DFT results

[r2SCAN meta-GGA] MgTa2Pd9 (P4/mmm): Ta 5d projected DOS at the Fermi level (states/eV per Ta atom) = 0.57, Pd 4d projected DOS at the Fermi level (states/eV per Pd atom) = 0.066
[r2SCAN+rVV10] La4IrAsTe2 (P2/m): Te 5p projected DOS at the Fermi level (states/eV per Te atom) = 0.081
[r2SCAN meta-GGA] HfZr2Au6 (C2/m): Hf 5d projected DOS at the Fermi level (states/eV per Hf atom) = 1.03, Zr 4d projected DOS at the Fermi level (states/eV per Zr atom) = 0.81, Au 5d projected DOS at the Fermi level (states/eV per Au atom) = 0.077
[r2SCAN meta-GGA] V7C3 (Pnma): V 3d projected DOS at the Fermi level (states/eV per V atom) = 0.77, C 2p projected DOS at the Fermi level (states/eV per C atom) = 0.077
[r2SCAN meta-GGA] CaPt2Ga (R-3m): Ca 3d projected DOS at the Fermi level (states/eV per Ca atom) = 0.23, Pt 5d projected DOS at the Fermi level (states/eV per Pt atom) = 0.23, Ga 4s projected DOS at the Fermi level (states/eV per Ga atom) = 0.054, Ga 4p projected DOS at the Fermi level (states/eV per Ga atom) = 0.46
[r2SCAN meta-GGA] SrCaNi2In4 (Amm2): Sr 4d projected DOS at the Fermi level (states/eV per Sr atom) = 0.36, Ca 3d projected DOS at the Fermi level (states/eV per Ca atom) = 0.29, Ni 3d projected DOS at the Fermi level (states/eV per Ni atom) = 0.43, In 5s projected DOS at the Fermi level (states/eV per In atom) = 0.049, In 5p projected DOS at the Fermi level (states/eV per In atom) = 0.39
[r2SCAN+rVV10] CrNbS5 (P2_1/m): Cr 3d projected DOS at the Fermi level (states/eV per Cr atom) = 0.42, Nb 4d projected DOS at the Fermi level (states/eV per Nb atom) = 0.46, S 3p projected DOS at the Fermi level (states/eV per S atom) = 0.16
[r2SCAN meta-GGA] Sc3CoGa3 (C2/m): Sc 3d projected DOS at the Fermi level (states/eV per Sc atom) = 0.64, Co 3d projected DOS at the Fermi level (states/eV per Co atom) = 0.72, Ga 4s projected DOS at the Fermi level (states/eV per Ga atom) = 0.011, Ga 4p projected DOS at the Fermi level (states/eV per Ga atom) = 0.22
[r2SCAN meta-GGA] Ta6Fe5Co (Immm): Ta 5d projected DOS at the Fermi level (states/eV per Ta atom) = 0.63, Fe 3d projected DOS at the Fermi level (states/eV per Fe atom) = 0.47, Co 3d projected DOS at the Fermi level (states/eV per Co atom) = 0.22
[r2SCAN meta-GGA] Ti4Nb2C3As3 (C2/c): Ti 3d projected DOS at the Fermi level (states/eV per Ti atom) = 0.63, Nb 4d projected DOS at the Fermi level (states/eV per Nb atom) = 0.54, C 2p projected DOS at the Fermi level (states/eV per C atom) = 0.076, As 4s projected DOS at the Fermi level (states/eV per As atom) = 0.013, As 4p projected DOS at the Fermi level (states/eV per As atom) = 0.22
[r2SCAN meta-GGA] WNi4Pt (F-43m): W 5d projected DOS at the Fermi level (states/eV per W atom) = 0.72, Ni 3d projected DOS at the Fermi level (states/eV per Ni atom) = 0.73, Pt 5d projected DOS at the Fermi level (states/eV per Pt atom) = 0.24
[r2SCAN meta-GGA] La4GaCBi (Cmcm): Bi 6p projected DOS at the Fermi level (states/eV per Bi atom) = 0.037
[r2SCAN meta-GGA] Ba2Zn3Al (Fmmm): Ba 5d projected DOS at the Fermi level (states/eV per Ba atom) = 1.12, Zn 3d projected DOS at the Fermi level (states/eV per Zn atom) = 0.009, Al 3p projected DOS at the Fermi level (states/eV per Al atom) = 1.06
[r2SCAN meta-GGA] ScCoSi (Pnma): Sc 3d projected DOS at the Fermi level (states/eV per Sc atom) = 0.36, Co 3d projected DOS at the Fermi level (states/eV per Co atom) = 0.38, Si 3p projected DOS at the Fermi level (states/eV per Si atom) = 0.17
[r2SCAN meta-GGA] MoCrAs3 (C2/m): Mo 4d projected DOS at the Fermi level (states/eV per Mo atom) = 0.67, Cr 3d projected DOS at the Fermi level (states/eV per Cr atom) = 0.71, As 4s projected DOS at the Fermi level (states/eV per As atom) = 0.020, As 4p projected DOS at the Fermi level (states/eV per As atom) = 0.24
[r2SCAN meta-GGA] Hf2Co3Si4 (Pbcn): Hf 5d projected DOS at the Fermi level (states/eV per Hf atom) = 0.72, Co 3d projected DOS at the Fermi level (states/eV per Co atom) = 0.70, Si 3p projected DOS at the Fermi level (states/eV per Si atom) = 0.16